Task: estimate the r2SCAN result for orthorhombic Cu2SnSeS2 (Cmc21, No. 36).
Answer: elastic constant C44 21.2 GPa, elastic constant C55 22.6 GPa and elastic constant C66 26.0 GPa

Q: What does r2SCAN+rVV10 give for La4GeTe3 (Cmmm)?
A: The colour parameter L* is 59, the a* (CIELAB colour) is -1, the CIE b* is 1 and the C* (CIELAB color) is 1.

Task: estimate the r2SCAN result for tetragonal Ti12ZnAl3 (P4/mmm, No. 123).
Answer: magnetization M 0.00 μ_B/atom

Task: estimate the r2SCAN+U result for cubic LaVF6 (Fm-3m, No. 225).
Answer: avg. spin mag. moment per V (own + induced) 2 μB

Q: What does r2SCAN give for monoclinic Ag6Au5Sb (C2/m, No. 12)?
A: The electron occupation of the 4d subshell per silver atom is 9.9, the centre of gravity of the occupied Ag 4d states with respect to the Fermi energy is -4.79 eV, the electron occupation of the 5d subshell per gold atom is 9.8, the centre of gravity of the occupied Au 5d states with respect to the Fermi energy is -4.42 eV, the electron occupation of the 5s subshell per antimony atom is 1.8 and the centre of gravity of the occupied Sb 5s states with respect to the Fermi energy is -9.54 eV.

Q: What does r2SCAN shifted to the HSE06 gap with spin–orbit coupling give for C2HN3PbS (Pbca)?
A: The photon energy at which the direct absorption coefficient reaches 1 μm⁻¹ is 2.77 eV, the computed offset of the absorption onset above the band gap is 0.00 eV, the photon energy at which the direct absorption coefficient reaches 10 μm⁻¹ is 3.44 eV, the direct-transition absorption coefficient α(589 nm) is 0.00 per μm and the ideal solar conversion efficiency of a 0.5 micron thick PV cell without phonon-assisted absorption is 7.4 %.

Task: estimate the r2SCAN+U+rVV10 result for Cs2MnI2Br4 (I4/mmm).
Answer: principal component of the electric field gradient at the bromine site 32.0 ×10²¹ V/m², EFG asymmetry parameter η at the Br site 0.07, unsigned quadrupole coupling constant (QCC) of Br 239 MHz and highest nuclear quadrupole resonance frequency of bromine 120 MHz

Task: estimate the r2SCAN+rVV10 result for monoclinic Ba6RhN2I3 (C2/m, No. 12).
Answer: computed E_gap 1.62 eV